{"compound": "Cu adatom on Co(0001)", "method": "RPBE", "distance to the nearest Co atom (at the easiest hop's saddle) [Å]": 2.38, "height above the clean surface's outermost atom (at the easiest hop's saddle) [Å]": 1.96, "Bader charge (at the easiest hop's saddle) [e]": 0.01, "magnitude of its Hirshfeld spin moment (at the easiest hop's saddle) [μB]": 0.06}